Calculated properties

crystal & symmetry & functional & net magnetization [Bohr magnetons per atom] \\
\hline
Cs2BaSrI6 & P21/c & r2SCAN+rVV10 & 0.00 \\
AuCu3-type GdSn$_3$ & - & PBE & 0.00 \\
Y$_4$O$_4$S$_3$ & #38 & r2SCAN & 0.00 \\
Sr(ClO$_3$)$_2$ & #43 & r2SCAN+rVV10 & 0.00 \\